First-principles data

(110)-oriented BaTiO3/BaSnO3 perovskite superlattice, repeating sequence of 2 then 2 cation planes, unstressed cell
functional: r²SCAN+rVV10
remark: not checked against measurements
total energy relative to the perovskite end members (0.5 BaTiO3 + 0.5 BaSnO3): 0.7 meV per formula unit